Si₃H₈(ad) → SiH₃SiH₂SiH₂(ad) + H(ad) on RuSi(110) (CsCl prototype, Ru/Si-terminated) with PF₃ precoverage 3.1 nm⁻², simulation cell of 0.97 nm² in the surface plane by harmonic transition-state theory on rev-vdW-DF2 (remark: this method missed its lab check on clean surfaces' barriers; an adsorbate has partly split; it may split as it lands) -> log10 of the forward rate coefficient in s⁻¹ at 200 °C 13.0, log10 of the forward rate coefficient in s⁻¹ at 300 °C 12.8, log10 of the forward rate coefficient in s⁻¹ at 400 °C 12.7
a-In-Zn-O (cation ratio In:Zn = 1:1), In atom (neighbours O at 2.13, 2.15, 2.21, 2.22 and 2.28 Å; H at 1.93 Å; nearest metal Zn at 3.13 Å; 1.92 Å from the defect) at an O vacancy holding one H (charge +1; as H on metal; the missing O was bonded to 3 In; nearest metals In at 1.9 Å, In at 2.3 Å, In at 2.6 Å, Zn at 3.3 Å and Zn at 3.3 Å) by r2SCAN (remark: such values missed their lab check, which had only other elements; a learned potential made the glass; includes a lasting rearrangement of the glass) -> nuclear quadrupole interaction constant C_Q(¹¹⁵In) 148 MHz, asymmetry parameter η of the electric field gradient tensor 0.40
alpha-Al₂O₃ in R-3c, substitutional Cr impurity at the Al site (CrAl), charge -1, spin 2, about C1 symmetry, nucleus: Al with 6 O at 1.85 to 1.99 Å, 3.47 Å from the atom with the most spin by r²SCAN on HSE06 geometries (remark: the isotropic part lacks core polarization) -> ²⁷Al isotropic hyperfine coupling constant 3.12 MHz, ²⁷Al anisotropic hyperfine constant b (A∥ = a + 2b) 0.57 MHz
formation of [Cu(SiH₂Cl)(acac)Cl] from [Cu(acac)] and SiH₂Cl₂ by gas-phase oxidative addition, acac: acetylacetonate by r²SCAN-D4 on a saddle from the learned potential OrbMol-v2 (remark: not checked against measurements; DFT didn't confirm this saddle) -> E(TS) − E(separated reactants), triplet path 93.0 kJ/mol
shorted capacitor of tetragonal (P42/nmc) HfO2 (100) between RuAl(110) electrodes, 8 cation planes thick, clamped to the polar phase's lattice, pseudocubic indices, fourfold axis in the plane along the polar phase's long axis, CsCl-type RuAl strained to fit the film, abrupt single-domain model by PBEsol on r²SCAN+rVV10 geometries (remark: the same calculation in HSE06 missed its lab check; the film's middle turned polar) -> Schottky barrier for electrons, averaged over the two electrodes 1.25 eV, mean VBO of the two electrode interfaces (EF − EV) 3.09 eV
a-In-Zn-O (cation ratio In:Zn = 5:1), O atom (bonded to 3 In and 1 Zn; 2.93 Å from the defect) at an O vacancy holding two H (charge +2; as one H on metal and a hydroxyl; the missing O was bonded to 2 In and 1 Zn; nearest metals Zn at 1.8 Å, In at 2.2 Å, In at 2.5 Å, In at 3.4 Å and In at 3.4 Å) by HSE06 on r²SCAN geometries (remark: such values missed their lab check; a learned potential made the glass) -> NQCC C_Q for ¹⁷O -1.67 MHz
Ti in P63/mmc, He migration by the interstitial mechanism by r2SCAN (remark: not checked against measurements) -> 3D migration energy barrier Em without zero-point correction 0.37 eV, activation barrier for 3D migration including zero-point vibrational energy 0.31 eV
single-layer NbOI₂-type TaOClI with Cl up and I down, relaxed from a polar start by LDA (remark: not checked against measurements; it has no polar well) -> VBM relative to the vacuum level above -5.925 eV, E_CBM w.r.t. the vacuum above the top surface -5.142 eV
bixbyite In₂O₃, substitutional Cr impurity at the In site (CrIn), C2 In site, q = 0, 3 unpaired spins by r²SCAN + T-matrix and Boltzmann transport (remark: this method missed its lab check; leaves out scattering by the defect's spin or reorientation) -> threshold defect concentration (10% decrease in lattice thermal conductivity κ_lat, 300 K) 2.6e+20 per cm³
hexagonal NbSi₂ in P6₂22, substitutional Mn impurity at the Nb site (MnNb) by RPBE on r²SCAN geometries (remark: not checked against measurements) -> heat of solution of manganese (references: bulk Mn and bulk Nb) 1.45 eV
dissociation of adsorbed HCOOH into adsorbed COOH and H on CO-precovered Ir(211) (9.1 CO per nm²), simulation cell of 1.09 nm² in the surface plane by rev-vdW-DF2 (remark: this method missed its lab check on clean surfaces' barriers; the clean surface's value is doubtful) -> ΔETS relative to the clean surface (gas-phase reference for both) 1.14 eV
a-Ga-Zn-O (cation ratio Ga:Zn = 1:5), O atom (bonded to 1 Ga and 3 Zn; 3.16 Å from the defect) at an O vacancy with one H 2.4 Å away (charge -1; as H on metal; the missing O was bonded to 4 Zn; the metals nearest to the vacant site are Zn at 1.6 Å, Zn at 1.6 Å, Zn at 1.8 Å, Zn at 2.3 Å and Zn at 3.2 Å) by HSE06 on r²SCAN geometries (remark: such values missed their lab check; a learned potential made the glass; the structure isn't a minimum in HSE06; it may ionize in a larger cell; metals trap two of the electrons, and in HSE06 such forms are almost never as stable as charge +1) -> NQCC C_Q for ¹⁷O 3.49 MHz
acetylacetone (enol) adsorbed on Ge(111), with one Cl on each top Ge atom, coverage 0.80 per nm², intact by rev-vdW-DF2//r²SCAN+rVV10 (remark: not checked against measurements) -> binding energy to the surface (negative if bound) -0.37 eV
Si₃N₄(10-10) (β), bare then modified, 2 N ⟶ 3 O at 3.0 nm⁻², recoil ejection of SiO from the surface, Si at z_top − 1.04 Å (z_top = highest atom), SiO kicked as one unit along the outward normal with its shared ligands, bonded to the surface via 1 Si-N, 2 Si-O and 1 O-Si, A = 1.32 nm², T = 0 K by r²SCAN molecular dynamics (remark: not checked against measurements) -> estimated residual outward kinetic energy of SiO after escape, for a recoil energy of 20.83 eV 0.32 eV, estimated residual outward kinetic energy of SiO after escape, for a recoil energy of 21.98 eV 1.00 eV
SiH₃SiH₂SiH₂* → SiH₃SiH₂* + SiH₂* on the Sc/Si-terminated ScSi(010) surface (lattice parameters c < a < b) by RPBE//rev-vdW-DF2 (remark: an adsorbate has partly split) -> forward barrier Ea,fwd, referenced to the adsorbed reactant 0.65 eV
ferroelectric orthorhombic HfO₂, vacancy-Y pair (VO–YHf), most favourable atomic arrangement for each defect charge by DD-r²SCAN (remark: not checked against measurements) -> V_rel (q = 0) 4.3 Å^3
MgO in Fm-3m, Ga on Mg's site next to Ga on Mg's site, charge -1, spin 1/2, about C2h symmetry, nucleus: Mg with 6 O at 2.07 to 2.12 Å, 4.23 Å from the atom with the most spin, mean of 2 alike by r²SCAN on HSE06 geometries (remark: this charge is never the stable one) -> ²⁵Mg quadrupolar coupling constant CQ -2.15 MHz, Voronoi spin population of the atom 0.004 electrons
one argon atom introduced into the amorphous Ti₃₅Al₁₅N₅₀ structure, averaged over supercells, rate-determining saddle of the easiest path percolating through the periodic cell by r2SCAN (remark: a learned potential made the glass) -> minimum Ar–host separation 2.31 Å, number of nearest neighbors of Ar 6.7
a-In–Ga–Zn–O with cation ratio In:Ga:Zn = 3:1:2, Zn atom (bonded to 4 O; 2.43 Å from the defect) at an O vacancy holding two H (charge +2; as one H on metal and a hydroxyl; the missing O was bonded to 4 In; nearest metals In at 2.1 Å, In at 2.3 Å, In at 2.3 Å, In at 2.6 Å and Ga at 3.5 Å) by r2SCAN (remark: not checked against measurements; a learned potential made the glass; without the cell's charged background, about 0.2 eV higher per unit of positive charge; with the core hole its sign may differ) -> initial-state Zn 1s core-level shift (CLS) from the mean Zn binding energy in the defect-free film -0.16 eV, Zn 1s binding energy shift in the initial-state approximation, relative to the same atom without the defect 0.21 eV
amorphous ZnSnO3, reaction Sn-O + H2 → Sn-H + H-O of one molecule with one Sn-O bond, at one 2.18 Å bond picked as typical, with the attacked Sn bonded to 6 O, and the leaving O to 1 Zn and 2 Sn at angles of 96° and 118° to the bond by PBE0-D3(BJ) on r²SCAN+rVV10 geometries (remark: a learned potential made the glass; reducing the cations instead may be far more favourable; the molecule falls apart with no barrier) -> calculated Eg(Γ) of the product cell 3.04 eV
the gas-phase reaction CoCp2 + SiF(OSiH3)3 → CoCpF + Si(OSiH3)3(cyclo[CHCHCHCHCH]), second reactant: a molecular model of a fluoride; surface modeled: silica by ωB97X-D3(BJ) -> quartet-path activation entropy (298 K, 1 bar) relative to the isolated reactants -198.8 J/(mol K), ZPVE correction to ΔH‡ (quartet path, separated-reactant reference) 4.8 kJ/mol
adsorbed Ni monomer on compressively strained Au(111) (3%, biaxial) by transition-state theory on RPBE (remark: not checked against measurements; the adatom is metastable, as it's lower once it enters or rearranges the surface; the prefactor is assumed, and may be tenfold off; only a scale, as the barrier is under 3 kT) -> hop frequency per pathway in the easiest direction at 25 °C 1e+12 s⁻¹, hop frequency per pathway in the easiest direction at 100 °C 1.8e+12 s⁻¹, hop frequency per pathway in the easiest direction at 250 °C 3.8e+12 s⁻¹, hop frequency per pathway in the easiest direction at 400 °C 6.2e+12 s⁻¹
baddeleyite (ZrO₂), La-Cl pair (LaZr–ClO), charge +1, spin 1/2, on the O site with 3 Zr at a mean 2.09 Å, about C1 symmetry, nucleus: Zr with 6 O at 2.03 to 2.32 Å and 1 Cl at 2.49 Å, 2.32 Å from the atom with the most spin by PBEsol on HSE06 geometries (remark: this charge is never the stable one; the isotropic part is numerically unsure by about 3 MHz; the isotropic part lacks core polarization) -> isotropic hyperfine parameter a for zirconium-91 5.84 MHz
the reaction Hhfac* → hfac* + H* on Al/Cu-terminated η2-CuAl(001) (axes b < c < a), Hhfac: hexafluoroacetylacetone (enol), hfac: hexafluoroacetylacetonate by r²SCAN+rVV10//rev-vdW-DF2 (remark: not checked against measurements) -> ΔE of reaction with adsorbates at infinite separation -0.17 eV
TiN in Fm-3m, ordered alloy with B on 1 of 8 N sites, neutral Ti8N7B cell of symmetry Fm-3m, in tension along [100], other stresses relaxed by r2SCAN -> bond distance r_Ti–N (bond with the largest elongation, ε_tensile = 0%) 2.127 Å, bond distance r_Ti–N (bond with the largest elongation, ε_tensile = 1%) 2.155 Å, bond distance r_Ti–N (bond with the largest elongation, ε_tensile = 2.5%) 2.199 Å, bond distance r_Ti–N (bond with the largest elongation, ε_tensile = 5%) 2.278 Å, bond distance r_Ti–N (bond with the largest elongation, ε_tensile = 7.5%) 2.360 Å, bond distance r_Ti–N (bond with the largest elongation, ε_tensile = 10%) 2.457 Å
the gas-phase dissociation NbO(OH)(OiPr)2⁻ → NbO(OiPr)2 + OH⁻ by ωB97M-V//ωB97X-D3(BJ) (remark: not checked against measurements) -> dissociation energy (T = 0 K) 3.45 eV
trigonal Pd₂Al₃ in P-3m1, D5₁₃, shear plane (10-11), shear direction [-12-10], other five stress components held at zero by r2SCAN (remark: the indices depend on the axes' setting, which may be turned 180° about c from the usual one; past the first instability in r2SCAN) -> deformation energy (24.5% strain in shear) 194.0 meV per atom, deformation energy (25.7% strain in shear) 208.9 meV per atom, deformation energy (28% strain in shear) 237.2 meV per atom, deformation energy (31.5% strain in shear) 279.8 meV per atom
Mg+Ge co-substituted GaN in the zinc blende structure (cation site fractions: Mg 12.5%, Ge 12.5%), fully relaxed Ga₃₆Mg₆Ge₆N₄₈ supercell, one special quasi-random structure by LDA (remark: not checked against measurements) -> unit-cell parameter a 4.473 Å
wurtzite AlN, Zr-Zn pair (ZrAl–ZnAl), charge 0, atom: N with 2 Al at 1.86 Å, 1 Zr at 2.01 Å and 1 Zn at 2.06 Å, 2.0 Å from the defect by r²SCAN ΔSCF (remark: such values missed their lab check) -> N 1s BE shift vs. pristine crystal -0.27 eV, initial-state component of the nitrogen 1s XPS chemical shift, referenced to the defect-free host 0.10 eV, core-hole screening component of the nitrogen 1s XPS chemical shift vs. the defect-free crystal -0.37 eV
Al8SbAs7 in F-43m, Pd on Al's site, an ordered alloy, on the 16e site with 3 As + 1 Sb neighbours at a mean 2.49 Å, in the growth that favours it most, with chemical potentials relative to the elements of -1.31 eV for Pd and -0.54 eV for Al by r²SCAN with HSE06 band edges (remark: a lower state may be missing; not checked against measurements) -> formation energy at the VBM for charge state 0 2.90 eV, formation energy at the VBM for charge state -1 3.94 eV, E_form (EF at midgap) 2.90 eV
clean InAs(110) surface, reaction NH3(g) → NH2* + H* (dissociative adsorption; NH2 goes to the In atom and H to the As atom) at two bonded surface atoms (bare In and bare As), 1.57 nm² slab cell by r²SCAN+rVV10 -> product-state bond length of the newly formed N–In bond 2.05 Å, product-state bond length of the newly formed H–As bond 1.54 Å
gas-phase silylation MoHCp(CO)3 + Si2H6 → Mo(SiH3)Cp(CO)3 + SiH4 by ωB97M-V//ωB97X-D3(BJ) (remark: not checked against measurements) -> molar reaction enthalpy ΔrH at T = 298 K -43.9 kJ/mol, Gibbs free energy of reaction at 100 °C and 1 bar -33.5 kJ/mol, Gibbs free energy of reaction at 200 °C and 1 bar -30.5 kJ/mol, Gibbs free energy of reaction at 300 °C and 1 bar -27.4 kJ/mol, Gibbs free energy of reaction at 400 °C and 1 bar -24.2 kJ/mol